DFT results

Calculations on Al2GaP2As (Imm2) with GGA-PBEsol yield a formation energy from the elements of -0.47 eV/atom.